Mo(110), with half a layer of O in threefold hollows (2×1) versus amorphous SiO2 with 4.1 OH per nm², initial uptake of HfCl4 with no inhibitor, precursor at 10 Pa
functional: transition-state theory on optB88-vdW//r2SCAN+rVV10 (no better than guessing on published processes)
remark: r2SCAN+rVV10 missed its lab check on sticking probabilities; first steps on ideal surfaces, not a film's selectivity; one patch of a glass that a learned potential made; the slab has a lower form; this approach missed its lab check on selectivity; uptake on O-covered Mo may be too high
log10 of the uptake rate on O-covered Mo over that on SiO2 (150 °C): 0.0
log10 of the uptake rate on O-covered Mo over that on SiO2 (250 °C): 0.0
log10 of the uptake rate on O-covered Mo over that on SiO2 (350 °C): 0.1